DFT results

## hexagonal Ti₃Rh₂Ga₃ (P6̄2m)
DFT-r2SCAN results
remark: metallic, and in good metals electrons carry most of the heat
ratio of bulk modulus to shear modulus: 2.27
longitudinal speed of sound: 5.65 km s⁻¹
transverse speed of sound: 2.98 km s⁻¹
Debye-averaged speed of sound: 3.33 km s⁻¹
Debye temperature (Θ_D): 397 K
amorphous limit of the lattice thermal conductivity: 1.0 W/m-K

## Hf3Rh2Cu (P4/mmm)
DFT-r2SCAN results
remark: metallic, and in good metals electrons carry most of the heat
ratio of bulk modulus to shear modulus: 3.95
longitudinal speed of sound: 4.19 km s⁻¹
transverse speed of sound: 1.82 km s⁻¹
Debye-averaged speed of sound: 2.06 km s⁻¹
Debye temperature (Θ_D): 238 K
amorphous limit of the lattice thermal conductivity: 0.66 W/m-K

## triclinic Cu₃Mn(SeO₃)₄ (P1̄)
r²SCAN+U results
ratio of bulk modulus to shear modulus: 1.66
longitudinal speed of sound: 4.70 km s⁻¹
transverse speed of sound: 2.72 km s⁻¹
Debye-averaged speed of sound: 3.02 km s⁻¹
Debye temperature (Θ_D): 394 K
amorphous limit of the lattice thermal conductivity: 1.1 W/m-K

## rhombohedral BaTiF₆ (R3̄m)
DFT-r2SCAN results
ratio of bulk modulus to shear modulus: 2.18
longitudinal speed of sound: 4.66 km s⁻¹
transverse speed of sound: 2.49 km s⁻¹
Debye-averaged speed of sound: 2.78 km s⁻¹
Debye temperature (Θ_D): 341 K
amorphous limit of the lattice thermal conductivity: 0.91 W/m-K

## orthorhombic ScZrGa₂ (Amm2)
DFT-r2SCAN results
remark: metallic, and in good metals electrons carry most of the heat
ratio of bulk modulus to shear modulus: 1.61
longitudinal speed of sound: 5.65 km s⁻¹
transverse speed of sound: 3.29 km s⁻¹
Debye-averaged speed of sound: 3.65 km s⁻¹
Debye temperature (Θ_D): 403 K
amorphous limit of the lattice thermal conductivity: 0.94 W/m-K

## orthorhombic Ti₃MoPd (Cmcm)
DFT-r2SCAN results
remark: metallic, and in good metals electrons carry most of the heat
ratio of bulk modulus to shear modulus: 2.27
longitudinal speed of sound: 5.94 km s⁻¹
transverse speed of sound: 3.13 km s⁻¹
Debye-averaged speed of sound: 3.50 km s⁻¹
Debye temperature (Θ_D): 416 K
amorphous limit of the lattice thermal conductivity: 1.1 W/m-K

## hexagonal Hf₃Zr₃MnSb₂ (P6̄2m)
DFT-r2SCAN results
remark: metallic, and in good metals electrons carry most of the heat
ratio of bulk modulus to shear modulus: 1.77
longitudinal speed of sound: 4.59 km s⁻¹
transverse speed of sound: 2.61 km s⁻¹
Debye-averaged speed of sound: 2.90 km s⁻¹
Debye temperature (Θ_D): 311 K
amorphous limit of the lattice thermal conductivity: 0.71 W/m-K

## Ti5Te4 (I4/m)
DFT-r2SCAN results
ratio of bulk modulus to shear modulus: 1.44
longitudinal speed of sound: 3.61 km s⁻¹
transverse speed of sound: 2.17 km s⁻¹
Debye-averaged speed of sound: 2.40 km s⁻¹
Debye temperature (Θ_D): 251 K
amorphous limit of the lattice thermal conductivity: 0.54 W/m-K

## tetragonal SmAgS₂ (P4₃2₁2)
DFT-r2SCAN results
ratio of bulk modulus to shear modulus: 2.42
longitudinal speed of sound: 3.82 km s⁻¹
transverse speed of sound: 1.97 km s⁻¹
Debye-averaged speed of sound: 2.21 km s⁻¹
Debye temperature (Θ_D): 228 K
amorphous limit of the lattice thermal conductivity: 0.52 W/m-K

## monoclinic Co(SO₄)₂ (C2/m)
r²SCAN+U+rVV10 results
ratio of bulk modulus to shear modulus: 1.90
longitudinal speed of sound: 3.55 km s⁻¹
transverse speed of sound: 1.98 km s⁻¹
Debye-averaged speed of sound: 2.20 km s⁻¹
Debye temperature (Θ_D): 285 K
amorphous limit of the lattice thermal conductivity: 0.79 W/m-K

## tetragonal ScPt₈ (I4/mmm)
DFT-r2SCAN results
remark: metallic, and in good metals electrons carry most of the heat
ratio of bulk modulus to shear modulus: 2.80
longitudinal speed of sound: 4.36 km s⁻¹
transverse speed of sound: 2.15 km s⁻¹
Debye-averaged speed of sound: 2.41 km s⁻¹
Debye temperature (Θ_D): 288 K
amorphous limit of the lattice thermal conductivity: 0.77 W/m-K

## tetragonal MgMnInO₄ (P4₁22)
r²SCAN+U results
ratio of bulk modulus to shear modulus: 2.74
longitudinal speed of sound: 6.62 km s⁻¹
transverse speed of sound: 3.28 km s⁻¹
Debye-averaged speed of sound: 3.68 km s⁻¹
Debye temperature (Θ_D): 484 K
amorphous limit of the lattice thermal conductivity: 1.4 W/m-K

## cubic Cr₃GaC (Pm3̄m)
DFT-r2SCAN results
remark: metallic, and in good metals electrons carry most of the heat
ratio of bulk modulus to shear modulus: 1.14
longitudinal speed of sound: 6.97 km s⁻¹
transverse speed of sound: 4.43 km s⁻¹
Debye-averaged speed of sound: 4.87 km s⁻¹
Debye temperature (Θ_D): 628 K
amorphous limit of the lattice thermal conductivity: 1.6 W/m-K

## monoclinic SrCaRu (C2/m)
r²SCAN+rVV10 results
remark: metallic, and in good metals electrons carry most of the heat
ratio of bulk modulus to shear modulus: 2.02
longitudinal speed of sound: 3.46 km s⁻¹
transverse speed of sound: 1.89 km s⁻¹
Debye-averaged speed of sound: 2.11 km s⁻¹
Debye temperature (Θ_D): 195 K
amorphous limit of the lattice thermal conductivity: 0.39 W/m-K

## Ag2Zn3Al7 (P2/m)
DFT-r2SCAN results
remark: metallic, and in good metals electrons carry most of the heat
ratio of bulk modulus to shear modulus: 2.99
longitudinal speed of sound: 4.81 km s⁻¹
transverse speed of sound: 2.31 km s⁻¹
Debye-averaged speed of sound: 2.60 km s⁻¹
Debye temperature (Θ_D): 303 K
amorphous limit of the lattice thermal conductivity: 0.80 W/m-K

## tetragonal CrNi₅Zn₄ (P4/mmm)
DFT-r2SCAN results
remark: metallic, and in good metals electrons carry most of the heat
ratio of bulk modulus to shear modulus: 2.17
longitudinal speed of sound: 5.59 km s⁻¹
transverse speed of sound: 2.99 km s⁻¹
Debye-averaged speed of sound: 3.33 km s⁻¹
Debye temperature (Θ_D): 438 K
amorphous limit of the lattice thermal conductivity: 1.3 W/m-K

## orthorhombic Ca₃MgAu₂ (Immm)
DFT-r2SCAN results
remark: metallic, and in good metals electrons carry most of the heat
ratio of bulk modulus to shear modulus: 2.51
longitudinal speed of sound: 3.43 km s⁻¹
transverse speed of sound: 1.75 km s⁻¹
Debye-averaged speed of sound: 1.96 km s⁻¹
Debye temperature (Θ_D): 196 K
amorphous limit of the lattice thermal conductivity: 0.43 W/m-K

## cubic Y₃Al₅S₁₂ (Ia3̄d)
DFT-r2SCAN results
ratio of bulk modulus to shear modulus: 2.05
longitudinal speed of sound: 6.63 km s⁻¹
transverse speed of sound: 3.60 km s⁻¹
Debye-averaged speed of sound: 4.02 km s⁻¹
Debye temperature (Θ_D): 437 K
amorphous limit of the lattice thermal conductivity: 1.0 W/m-K

## YScRhIr (F-43m)
DFT-r2SCAN results
remark: metallic, and in good metals electrons carry most of the heat
ratio of bulk modulus to shear modulus: 3.15
longitudinal speed of sound: 4.59 km s⁻¹
transverse speed of sound: 2.17 km s⁻¹
Debye-averaged speed of sound: 2.44 km s⁻¹
Debye temperature (Θ_D): 276 K
amorphous limit of the lattice thermal conductivity: 0.72 W/m-K

## Rb2KInF6 (P21/c)
DFT-r2SCAN results
ratio of bulk modulus to shear modulus: 2.81
longitudinal speed of sound: 3.77 km s⁻¹
transverse speed of sound: 1.85 km s⁻¹
Debye-averaged speed of sound: 2.08 km s⁻¹
Debye temperature (Θ_D): 233 K
amorphous limit of the lattice thermal conductivity: 0.59 W/m-K

## monoclinic C₁₅H₁₅FN₂OS (Cc)
r²SCAN+rVV10 results
ratio of bulk modulus to shear modulus: 2.69
longitudinal speed of sound: 3.52 km s⁻¹
transverse speed of sound: 1.76 km s⁻¹
Debye-averaged speed of sound: 1.97 km s⁻¹
Debye temperature (Θ_D): 282 K
amorphous limit of the lattice thermal conductivity: 0.90 W/m-K

## tetragonal CeNi₂B₂C (I4/mmm)
DFT-r2SCAN results
remark: metallic, and in good metals electrons carry most of the heat
ratio of bulk modulus to shear modulus: 2.64
longitudinal speed of sound: 6.13 km s⁻¹
transverse speed of sound: 3.07 km s⁻¹
Debye-averaged speed of sound: 3.45 km s⁻¹
Debye temperature (Θ_D): 460 K
amorphous limit of the lattice thermal conductivity: 1.4 W/m-K

## monoclinic Ti₆RhPt₅ (C2/m)
DFT-r2SCAN results
remark: metallic, and in good metals electrons carry most of the heat
ratio of bulk modulus to shear modulus: 2.25
longitudinal speed of sound: 5.19 km s⁻¹
transverse speed of sound: 2.74 km s⁻¹
Debye-averaged speed of sound: 3.06 km s⁻¹
Debye temperature (Θ_D): 368 K
amorphous limit of the lattice thermal conductivity: 0.96 W/m-K

## trigonal La₂Ag₂GeSi (P3m1)
DFT-r2SCAN results
remark: metallic, and in good metals electrons carry most of the heat
ratio of bulk modulus to shear modulus: 1.78
longitudinal speed of sound: 4.42 km s⁻¹
transverse speed of sound: 2.50 km s⁻¹
Debye-averaged speed of sound: 2.78 km s⁻¹
Debye temperature (Θ_D): 288 K
amorphous limit of the lattice thermal conductivity: 0.63 W/m-K

## tetragonal Ru₂VIn (P4/mmm)
DFT-r2SCAN results
remark: metallic, and in good metals electrons carry most of the heat
ratio of bulk modulus to shear modulus: 2.37
longitudinal speed of sound: 5.75 km s⁻¹
transverse speed of sound: 2.99 km s⁻¹
Debye-averaged speed of sound: 3.34 km s⁻¹
Debye temperature (Θ_D): 404 K
amorphous limit of the lattice thermal conductivity: 1.1 W/m-K

## ZnRu2O6 (P42/mnm)
DFT-r2SCAN results
ratio of bulk modulus to shear modulus: 2.68
longitudinal speed of sound: 7.08 km s⁻¹
transverse speed of sound: 3.53 km s⁻¹
Debye-averaged speed of sound: 3.96 km s⁻¹
Debye temperature (Θ_D): 537 K
amorphous limit of the lattice thermal conductivity: 1.6 W/m-K

## monoclinic Ti₃Ta₂Nb₂ (C2/m)
DFT-r2SCAN results
remark: metallic, and in good metals electrons carry most of the heat
ratio of bulk modulus to shear modulus: 3.57
longitudinal speed of sound: 4.68 km s⁻¹
transverse speed of sound: 2.11 km s⁻¹
Debye-averaged speed of sound: 2.38 km s⁻¹
Debye temperature (Θ_D): 273 K
amorphous limit of the lattice thermal conductivity: 0.73 W/m-K

## triclinic FeP₂TeO₈ (P1̄)
r²SCAN+U results
ratio of bulk modulus to shear modulus: 1.13
longitudinal speed of sound: 3.34 km s⁻¹
transverse speed of sound: 2.13 km s⁻¹
Debye-averaged speed of sound: 2.34 km s⁻¹
Debye temperature (Θ_D): 288 K
amorphous limit of the lattice thermal conductivity: 0.72 W/m-K

## hexagonal SrGaSbO (P6₃mc)
DFT-r2SCAN results
ratio of bulk modulus to shear modulus: 1.67
longitudinal speed of sound: 4.27 km s⁻¹
transverse speed of sound: 2.47 km s⁻¹
Debye-averaged speed of sound: 2.74 km s⁻¹
Debye temperature (Θ_D): 284 K
amorphous limit of the lattice thermal conductivity: 0.62 W/m-K

## monoclinic NiPdAu₂O₄ (C2/m)
r²SCAN+U results
ratio of bulk modulus to shear modulus: 3.42
longitudinal speed of sound: 4.69 km s⁻¹
transverse speed of sound: 2.15 km s⁻¹
Debye-averaged speed of sound: 2.43 km s⁻¹
Debye temperature (Θ_D): 312 K
amorphous limit of the lattice thermal conductivity: 0.93 W/m-K

## orthorhombic Mn₂Co (Pnma)
DFT-r2SCAN results
remark: metallic, and in good metals electrons carry most of the heat
ratio of bulk modulus to shear modulus: 1.90
longitudinal speed of sound: 5.06 km s⁻¹
transverse speed of sound: 2.81 km s⁻¹
Debye-averaged speed of sound: 3.13 km s⁻¹
Debye temperature (Θ_D): 400 K
amorphous limit of the lattice thermal conductivity: 1.1 W/m-K

## trigonal BaPdRhO₆ (P312)
DFT-r2SCAN results
ratio of bulk modulus to shear modulus: 2.75
longitudinal speed of sound: 5.11 km s⁻¹
transverse speed of sound: 2.53 km s⁻¹
Debye-averaged speed of sound: 2.84 km s⁻¹
Debye temperature (Θ_D): 343 K
amorphous limit of the lattice thermal conductivity: 0.93 W/m-K